Crystal & Symmetry & lab value & Theory & Theoretical bandgap [eV] \\
\hline
monoclinic Ca$_{2}$Sn$_{3}$O$_{8}$ & C2/m, No. 12 & - & HSE06 & 4.32 \\
RbBiP2S6 & P21 & - & HSE06 & 3.18 \\
CoTeSe & P213 & - & HSE06 & 0.00 \\
pyrite-type rhodium ditelluride & - & band gap = 0 eV (pyrite type, a metal, no gap) & HSE06 & 0.00 \\
orthorhombic Sc$_{3}$VO$_{7}$ & C222$_{1}$, No. 20 & - & GW (G0W0 from r²SCAN) & 3.09 \\
orthorhombic CsK$_{2}$PtO$_{2}$ & Pnnm, No. 58 & - & HSE06 & 1.65 \\
monoclinic Ca$_{2}$NiH$_{4}$ & C2/c, No. 15 & - & r²SCAN & 1.41 \\
triclinic CN$_{5}$S$_{5}$O$_{3}$F & P-1, No. 2 & - & r²SCAN+rVV10 & 1.85 \\
tetragonal Sr$_{4}$CaGe$_{3}$ & I4/mcm, No. 140 & - & r²SCAN & 0.00 \\
orthorhombic La$_{4}$CoSnBi & Cmcm, No. 63 & - & r²SCAN & 0.00 \\
orthorhombic RbBaCrF$_{6}$ & Imma, No. 74 & - & HSE06 & 4.67 \\
tetragonal TiNiIrZn & I-4m2, No. 119 & - & r²SCAN & 0.00 \\
rhombohedral lithium hexachloroniobate & R-3, No. 148 & - & HSE06 & 3.13 \\
tetragonal Pd$_{7}$InSi$_{2}$ & I4/mmm, No. 139 & - & r²SCAN & 0.00 \\
KGeAs & P63mc & - & HSE06 & 0.92 \\
trigonal NiGeIrO$_{6}$ & P-31c, No. 163 & - & HSE06 & 1.40 \\
RbPO3 & P21/c & - & HSE06 & 7.14 \\
hexagonal La$_{3}$IrIn$_{3}$Sn$_{2}$ & P-62m, No. 189 & - & r²SCAN & 0.00 \\
tetragonal Ti$_{2}$MoZn & P4/mmm, No. 123 & - & r²SCAN & 0.00 \\
monoclinic C$_{13}$H$_{14}$ClN$_{3}$O$_{2}$ & P2$_{1}$, No. 4 & - & HSE06 & 4.43 \\
MgAlCrS4 & Imma & - & HSE06 & 2.21 \\
Rb2PtCl6 & Fm-3m & - & HSE06 & 3.16 \\
orthorhombic CoRh$_{2}$Te$_{2}$ & Ibam, No. 72 & - & HSE06 & 0.00 \\
rhombohedral K$_{3}$Cr$_{3}$TiO$_{8}$ & R-3m, No. 166 & - & HSE06 & 3.90 \\